Calculated properties

magnesium cadmium telluride (MgCd2Te3) (I-4m2); DFT (PBEsol); conduction-band effective mass: 0.10 m_e
IrO2 (P42/mnm); DFT (PBE); average DOS within approximately ±0.2 eV of the Fermi level: 0.500 states/eV per atom